Computed values

Formula	Space group	System	Method	Remark	Result
dimolybdenum nitride	I4₁/amd, No. 141	vacancy-mediated migration of Ru, substituting for Mo, as a complex with a vacant Mo site	HSE06 on r2SCAN geometries	not checked against measurements; the host's order may not be its lowest; the perfect host can distort, which makes this less sure; a lower path may be missing; a hybrid on so coarse a k-mesh is unreliable in a metal; activation energies built on it missed their lab check	barrier to migration parallel to the (001) plane 2.88 eV
cubic boron arsenide	-	migration of the N interstitial, path: the lowest for long-range travel, charge -1	r²SCAN	not checked against measurements	diffusion energy barrier 1.43 eV
tungsten carbide	P6̄m2, No. 187	migration of the Ru interstitial	PBEsol on r2SCAN geometries	not checked against measurements	barrier to migration parallel to the (001) plane 0.57 eV; upper bound on the migration barrier for three-dimensional diffusion 3.56 eV; highest saddle-point energy along the Ru diffusion path relative to bulk Ru 11.56 eV
4H-SiC	P63mc	Zr migration by the interstitial mechanism, path: the lowest for long-range travel within one plane, charge 0	GGA-PBEsol	a change of spin could lower the barrier; not checked against measurements	diffusion energy barrier 1.85 eV; migration volume ΔV_m = ∂E_m/∂P -0.5 Å³
vacant Si site on the Si-terminated (111) facet of OsSi (structure type CsCl)	-	bulk-terminated, minimum-surface-energy termination	r²SCAN	this method missed its lab check on pure metals' adatoms; this ideal face wouldn't be stable in equilibrium; uses lower magnetic states in which it wasn't relaxed	migration energy E_m 0.31 eV; effective diffusion barrier, formation energy plus migration barrier, stoichiometric crystal at 300 °C 2.32 eV
cubic diamond (carbon)	-	migration of the As interstitial, path: the lowest for long-range travel, charge +1	HSE	a change of spin could lower the barrier	diffusion energy barrier 8.40 eV
titanium disilicide	Fddd, No. 70	migration of the Zn interstitial, axes labelled in order of increasing length, a to c	PBEsol on r2SCAN geometries	not checked against measurements	E_m along [110] 0.52 eV; migration energy for three-dimensional diffusion 0.91 eV; highest saddle-point energy along the Zn diffusion path relative to bulk Zn 3.38 eV
titanium monosilicide	Pnma, No. 62	Si self-interstitial (Siᵢ)	GGA-PBEsol	the same calculation in r2SCAN missed its lab check on diffusion in compounds	migration barrier along the a axis 0.68 eV; E_a for diffusion ∥ a, including the formation energy, stoichiometric material at 300 °C 4.84 eV; migration energy E_m (∥ b) 1.61 eV; E_f + E_m for diffusion along [010], stoichiometric crystal at 300 °C 5.78 eV; migration energy E_m (∥ c) 1.61 eV; E_a of diffusion along [001], formation energy included, stoichiometric material at 300 °C 5.78 eV
sapphire (alumina)	-	migration of the Mg interstitial, path: the lowest for long-range travel, charge +2	r²SCAN	not checked against measurements	diffusion energy barrier 2.79 eV; migration volume ΔV_m = ∂E_m/∂P 10.2 Å³; biaxial strain sensitivity of the activation energy for migration, (001) plane, tension positive -31 meV/%; min. dE_m/dε over orientations (uniaxial stress ∥ [100], tensile ε > 0) -36 meV/%; upper limit over orientations of the slope of hopping barrier versus tensile strain, uniaxial loading along [100] 10 meV/%
TiTaN2	I41/amd	Li migration by the interstitial mechanism, an ordered alloy	optB86b-vdW on r2SCAN geometries	not checked against measurements	migration energy for three-dimensional diffusion 1.26 eV; highest saddle-point energy along the Li diffusion path relative to bulk Li 5.12 eV
Zr adatom on (100)-oriented L12 Al₃Zr with a mixed Al/Zr outermost layer	-	bulk-terminated, minimum-surface-energy termination	GGA-PBEsol	the same calculation in r2SCAN missed its lab check on pure metals' adatoms; no saddle was resolved above the path's highest minimum; the saddle point is unconfirmed; uses lower magnetic states in which it wasn't relaxed	migration energy E_m 0.76 eV; effective diffusion barrier, formation energy plus migration barrier, stoichiometric crystal at 300 °C 3.51 eV
Al₂La	Fd3̄m, No. 227	La self-interstitial (Laᵢ)	RPBE	the same calculation in r2SCAN missed its lab check on diffusion in compounds; its lowest form is La on Al's site plus Al interstitial; a lower path may exist	diffusion energy barrier 1.80 eV; activation enthalpy of diffusion, ΔH_f + ΔH_m, at stoichiometry and 300 °C 5.59 eV; migration barrier relative to the lowest metastable state along the path 0.17 eV
diffusion of the Al vacancy along the coincidence interface of Al3Sc(111) with N-terminated TiN(111)	-	1:4 surface unit cells, twist angle 0°, in-plane strain in TiN of -3.4% and -3.4%	RPBE	the same calculation in r2SCAN missed its lab check; an idealized interface	activation energy for migration along [101̄] 1.16 eV; activation energy for migration along [1̄21̄] 1.16 eV; lowest-direction migration energy relative to bulk 0.25 eV; migration barrier in the easiest direction minus the bulk's, plus the segregation energy -0.21 eV
copper dialuminide	I4/mcm, No. 140	vacancy-mediated migration of Pd, substituting for Al, as a complex with a vacant Al site	r²SCAN	not checked against measurements; activation energies built on it missed their lab check	E_m along [001] 0.84 eV; upper bound on the migration barrier for three-dimensional diffusion 0.89 eV; E_saddle,max (solute hops) − E_min (solute–vacancy pair) 0.84 eV
Al vacancy at the C15-Al₂Ca(100) surface with Ca termination	-	bulk-terminated, minimum-surface-energy termination	RPBE	the same calculation in r2SCAN missed its lab check on pure metals' adatoms; its lowest form is Ca vacancy plus Ca on Al's site; this ideal face wouldn't be stable in equilibrium	activation barrier for surface hopping along the faster of two axes at right angles 0.82 eV; activation energy of diffusion, formation plus migration (along the faster of two perpendicular surface axes, stoichiometric crystal at 300 °C) 1.14 eV; migration barrier counted from the lowest metastable state on its path (along the faster of two perpendicular surface axes) 0.63 eV; E_mig along the slower of two orthogonal surface directions 1.52 eV; activation energy of diffusion, formation plus migration (along the slower of two perpendicular surface axes, stoichiometric crystal at 300 °C) 1.84 eV; migration barrier counted from the lowest metastable state on its path (along the slower of two perpendicular surface axes) 1.33 eV
tungsten	Pm3̄n, No. 223	migration of the Ru interstitial	r²SCAN	not checked against measurements; activation energies built on it missed their lab check	migration energy for three-dimensional diffusion 0.65 eV
zinc-blende gallium antimonide	F4̄3m, No. 216	migration of the H interstitial, path: the lowest for long-range travel, charge +1	GGA-PBEsol	not checked against measurements	diffusion energy barrier 0.44 eV
Hf_ad on Al/Hf-terminated HfAl(001) (CrB prototype)	-	bulk-terminated surface	RPBE	the same calculation in r2SCAN missed its lab check on pure metals' adatoms; its lowest form is Hf on Al's site plus Al adatom; a lower path may exist; uses lower magnetic states in which it wasn't relaxed; this ideal face wouldn't be stable in equilibrium	diffusion barrier E_m perpendicular to [100] 2.17 eV; migration barrier across [100] relative to the lowest metastable state on the path 1.72 eV; E_saddle (⊥ [100], relative to the unreconstructed defect) 1.02 eV
zirconium carbide	Fm3̄m, No. 225	vacancy-mediated migration of Ru, substituting for C, as a complex with a vacant C site	RPBE on r2SCAN geometries	not checked against measurements; activation energies built on it missed their lab check	migration energy for three-dimensional diffusion 2.11 eV; E_saddle,max (solute hops) − E_min (solute–vacancy pair) 0.22 eV
divanadium nitride	P3̄1m, No. 162	vacancy-mediated migration of Ru, substituting for V, as a complex with a vacant V site	HSE06 on r2SCAN geometries	not checked against measurements; a lower path may be missing; a hybrid on so coarse a k-mesh is unreliable in a metal; activation energies built on it missed their lab check	barrier to migration parallel to the (001) plane 0.60 eV
wurtzite aluminum nitride	P6₃mc, No. 186	migration of the Ge interstitial, path: the lowest for long-range travel within one plane, charge 0	HSE	not checked against measurements	diffusion energy barrier 1.16 eV
adatom of aluminum on Al₃Lu(100) (AuCu3 structure type) with both Al and Lu in the top layer	-	bulk-terminated, minimum-surface-energy termination	GGA-PBEsol	the same calculation in r2SCAN missed its lab check on pure metals' adatoms	migration energy E_m 0.07 eV; effective diffusion barrier, formation energy plus migration barrier, stoichiometric crystal at 300 °C 1.26 eV
hafnium oxide	Pca2₁, No. 29	migration of the In interstitial, path: the lowest for long-range travel along one line, charge +3	r²SCAN	depends on the cell's size; not checked against measurements	diffusion energy barrier 2.40 eV; migration volume ΔV_m = ∂E_m/∂P 1.0 Å³; biaxial strain sensitivity of the activation energy for migration, (001) plane, tension positive -8 meV/%; dE_m/dε (uniaxial stress ∥ [100], tensile ε > 0) -32 meV/%
intergranular diffusion of Al_i along the (111)[11̄0] symmetric tilt CSL boundary (Σ = 3) in the CsCl-type phase of RhAl	-	-	RPBE	not checked against measurements	activation energy for migration along [11̄0] 0.97 eV; activation energy for migration along [112̄] 0.97 eV; lowest-direction migration energy relative to bulk 0.79 eV; migration barrier in the easiest direction minus the bulk's, plus the segregation energy -5.35 eV